formula; symmetry; case; functional; remark; calculated band gap [eV]
CaMg7O8; #156; -; evGW0@r²SCAN; -; 6.03
SrY2Al9; #166; -; PBEsol; -; 0.00
Ba4AgZn; #123; -; HSE06; -; 0.00
WNi4; #139; -; LDA (VWN); -; 0.00
CaPd3Au2; #65; -; HSE06; -; 0.00
PtSeSO8; #8; -; rVV10; doubtful: it relaxed to a cell whose proportions differ from the given one's by over 8%; 1.65
Li2AgPS4; #121; -; DD-RSH-CAM; -; 4.00
wurtsalt ZnZrN2; P3m1; +1.5% biaxial strain in the (0001) plane; HSE06; -; 3.24